Simulation summary

Within a collision-limit estimate on r2SCAN-D4//PBE0-D3(BJ), the gas-phase reaction Sn(SiH3)4 → Sn(SiH3)3 + SiH3 (remark: not checked against measurements) is found to have a log10(k∞,max/s⁻¹) at 200 °C of -8.1, a log10(k∞,max/s⁻¹) at 300 °C of -3.3 and a log10(k∞,max/s⁻¹) at 400 °C of 0.0.
Within RPBE at r2SCAN's lattice, the Si(Hf)–N(i) pair in baddeleyite-type HfO2 (charge +1, C1 symmetry, local vibrational mode: the 3rd highest of 4, mainly a stretch of O-Si) (remark: its lab check passed, but had no case like this) is found to have a ν_harm of 870 cm-1.
the gas-phase reaction Al(OiPr)3 + H2O → Al(OH)(OiPr)2 + iPrOH was studied in r2SCAN-D4//PBE0-D3(BJ) (remark: not checked against measurements), where its heat of reaction at 298 K (ΔH, negative if exothermic) equals 1.2 kJ/mol.
a pair of neutral Ca and Zr atoms in vacuum (lowest electronic state found, head-on collision, by centre-of-mass energy) was studied in scalar-relativistic ωB97M-V (remark: not checked against measurements), where its r_min at 1000 eV equals 0.564 angstrom and its r_min at 3000 eV equals 0.3863 angstrom.
Si3Ge (P-4m2) with In on 4.17% of the Si sites (1.5×10²¹ cm⁻³) (ordered alloy, periodic array of neutral dopants, site beside 2 Si and 2 Ge, at the undoped r2SCAN lattice, site symmetry mm2, no spin-orbit coupling) was studied in LAK on r2SCAN geometries (remark: not checked against measurements; another form is close in energy, and other methods may prefer it; the band is ill-defined at some k-points), where its fraction of spectral weight remaining in the unfolded band at the Fermi surface (FS) equals 65 %, its fraction of the band's weight on indium at the Fermi surface equals 12 % and its projected weight of the undoped band on the atom to be replaced, at the Fermi surface equals 2.8 %.
Within PBEsol on HSE06 geometries, the F(As) defect in zinc-blende GaAs (charge +1, spin 1/2, about Cs symmetry, nucleus: As with 4 Ga at 2.44 to 2.46 Å, 2.45 Å from the atom with the most spin, mean of 2 alike) (remark: this charge is never the stable one) is found to have a ⁷⁵As nuclear quadrupole coupling constant of 22.0 MHz and a N↑ − N↓ in the atom's Voronoi cell of 0.051 electrons.
an isolated pair of neutral Zr and Re atoms (lowest electronic state found, relative to the separate atoms) was studied in scalar-relativistic LDA (remark: not checked against measurements), where its interaction energy ΔE_int at 0.8 Å equals 606.3 eV, its interaction energy ΔE_int at 0.9 Å equals 360.1 eV and its interaction energy ΔE_int at 1 Å equals 214.4 eV.
t-phase ZrO2 (space group P42/nmc) with 6.25 cation% Sc and 6.25 cation% Nb (stress-free, one quasi-random Zr28Sc2Nb2O64 cell) was studied in DFT-PBEsol (remark: not checked against measurements), where its pseudocubic short-axis length equals 5.058 angstrom, its intermediate axis length of the pseudocubic unit cell equals 5.063 angstrom and its longest pseudocubic lattice parameter equals 5.178 angstrom.
Ni2NbAl in Fm-3m, no. 225 (r2SCAN structure) was studied in r2SCAN + SOC + Boltzmann transport with a constant mean free path (remark: the same calculation in r2SCAN missed its lab check; the lattice has imaginary phonons at 295 K in one or more functionals), where its low-field ordinary Hall constant at 295 K (positive if hole-like) equals 3.01 ×10⁻¹⁰ m³/C.
Ta2N in P-3m1, no. 164 was studied in DFT-PBEsol (remark: not checked against measurements), where its ballistic conductance per unit area across the (0001) plane equals 0.858 ×10¹⁵ S/m², its ballistic conductance per unit area across the (10-10) plane equals 0.697 ×10¹⁵ S/m², its ballistic conductance per unit area across the (11-20) plane equals 0.691 ×10¹⁵ S/m², its ballistic conductance per unit area across the (10-11) plane equals 0.736 ×10¹⁵ S/m² and its mean ballistic G/A, averaged over all planes equals 0.739 ×10¹⁵ S/m².
Within RPBE, Cu on Mo's site next to a vacancy of Mo in Mo in Im-3m (in the lowest form on its migration path) (remark: the same calculation in PBEsol missed its lab check) is found to have a lowest eigenvalue of the elastic dipole tensor (positive for lattice expansion) of -13.7 eV, a P2, elastic dipole tensor eigenvalue with P1 ≤ P2 ≤ P3 (positive for expansion) of -12.5 eV and a highest principal component of the elastic dipole tensor, P_max (positive for expansion of the host) of -12.5 eV.
Within rev-vdW-DF2, SiF3N(CH3)2 on the Si-terminated (10-12) surface of TaSi2 (remark: this method missed its lab check on binding energies) is found to have a Gibbs free energy change on adsorption (harmonic) at 200 °C and 10 Pa of 0.76 eV, a Gibbs free energy change on adsorption (harmonic) at 300 °C and 10 Pa of 1.02 eV and a Gibbs free energy change on adsorption (harmonic) at 400 °C and 10 Pa of 1.28 eV.